| Formula | Symmetry | System | Functional | Remark | Result |
|---|---|---|---|---|---|
| YSc2Cu(110) surface | #63 | 4.2 Å film | r²SCAN | - | electronic density of states near the Fermi level (within about 0.2 eV) 1.521 states/eV per atom |
| Sr2CaAu2 | #127 | - | MS-PBEl | - | electronic density of states near the Fermi level (within about 0.2 eV) 0.622 states/eV per atom |
| LaRu2SiAs(100) surface | #107 | 12.6 Å film | r²SCAN | - | electronic density of states near the Fermi level (within about 0.2 eV) 0.436 states/eV per atom |
| Mn3Co3Si2(11-20) surface | #160 | 9.8 Å film | PBEsol | doubtful: the cells may be in different spin or electronic states, so their differences needn't come from the stated change | electronic density of states near the Fermi level (within about 0.2 eV) 0.620 states/eV per atom; spin polarization around the Fermi energy 41.45 %; maximum local spin moment 3.234 μB |